Calculated properties

PtNi3Ge4 (Pm), Cu substituting for Ni (site 2 of 3), 16.7% Cu / LDA / density of states within about 0.4 eV of the Fermi level 0.345 states/eV per atom